[TASK] vacant O site near the boundary between non-crystalline SiO2 and non-crystalline InGaZnO4, 3.3 angstroms inside the InGaZnO4 (amorphous) from interface 1 (remark: one site in one model; shallow levels aren't counted; includes a wider rearrangement of the stack; a lower structure may be missing): stable charge with the Fermi level at the VBM of amorphous InGaZnO4 = 2 e, stable charge with the Fermi level at the CBM of amorphous InGaZnO4 = 0.00 e